Ba2PdAu (P21/m) | DFT-r2SCAN | average Bader volume of Ba 29.9 Å3 | average Bader volume of Pd 33.9 Å3 | average Bader volume of Au 35.6 Å3
tetragonal W3NiIr4 (I4/mmm, No. 139) | DFT-r2SCAN | average Bader volume of W 12.8 Å3 | average Bader volume of Ni 10.3 Å3 | average Bader volume of Ir 16.4 Å3
rhombohedral LaSc2Pd4Al (R-3m, No. 166) | DFT-r2SCAN | average Bader volume of La 23.3 Å3 | average Bader volume of Sc 11.1 Å3 | average Bader volume of Pd 25.3 Å3 | average Bader volume of Al 8.8 Å3
LaRh2GeN (Cmcm) | DFT-r2SCAN | average Bader volume of La 19.3 Å3 | average Bader volume of Rh 17.6 Å3 | average Bader volume of Ge 14.9 Å3 | average Bader volume of N 11.9 Å3
CaMgSi (P-62m) | DFT-r2SCAN | average Bader volume of Ca 14.7 Å3 | average Bader volume of Mg 8.0 Å3 | average Bader volume of Si 45.3 Å3
trigonal La6Ge2RuS14 (P3, No. 143) | DFT-r2SCAN | average Bader volume of La 20.8 Å3 | average Bader volume of Ge 12.1 Å3 | average Bader volume of Ru 15.5 Å3 | average Bader volume of S 26.9 Å3
monoclinic TiAu8Zn2 (C2/m, No. 12) | DFT-r2SCAN | average Bader volume of Ti 10.0 Å3 | average Bader volume of Au 18.8 Å3 | average Bader volume of Zn 11.5 Å3
triclinic C28H28CdCl2N8 (P-1, No. 2) | r2SCAN+rVV10 | average Bader volume of Cd 15.4 Å3 | average Bader volume of C 10.2 Å3 | average Bader volume of N 12.9 Å3 | average Bader volume of H 6.3 Å3 | average Bader volume of Cl 33.8 Å3
rhombohedral tricalcium silicate | DFT-r2SCAN | average Bader volume of Ca 12.4 Å3 | average Bader volume of Si 2.8 Å3 | average Bader volume of O 16.5 Å3
monoclinic Sr2HgO2Br2 (C2/m, No. 12) | DFT-r2SCAN | average Bader volume of Sr 18.7 Å3 | average Bader volume of Hg 23.4 Å3 | average Bader volume of O 15.7 Å3 | average Bader volume of Br 36.4 Å3
monoclinic Li3Mg2RuO6 (C2/m, No. 12) | DFT-r2SCAN | average Bader volume of Li 3.0 Å3 | average Bader volume of Mg 4.4 Å3 | average Bader volume of Ru 9.6 Å3 | average Bader volume of O 13.7 Å3
tetragonal Ba4BiSbN (I4mm, No. 107) | r2SCAN+rVV10 | average Bader volume of Ba 29.6 Å3 | average Bader volume of Bi 60.9 Å3 | average Bader volume of Sb 59.3 Å3 | average Bader volume of N 19.0 Å3